Calculated properties

Compound  Symmetry  Method  Calculated smallest direct gap [eV]
hexagonal CsO  P-62m  WC  2.077